Calculated properties

crystal & space group & method & remark & enthalpy of formation [eV/atom] \\
\hline
CrFeRhGe & #216 & HSE06 & doubtful: the run may have ended in a false, metastable or unconverged electronic or spin state & 0.02 \\